Crystal  Case  Functional  Remark  Thermodynamic charge-state transition energy (-1/-2) measured from the valence band top of amorphous In₃GaZn₂O₈ [eV]
interstitial O near the interface of amorphous HfO2 on amorphous In3GaZn2O8  1.4 Å into the amorphous HfO2 from interface 2, bonded to 2 Hf + 1 O at charge 0, bonded to 2 Hf + 1 Zn at charge -2  HISS  one site in one model; a metastable level in HSE06; the defect moves or rebonds away from this site; not converged with the cell's size; the same calculation in HSE06 missed its lab check  1.44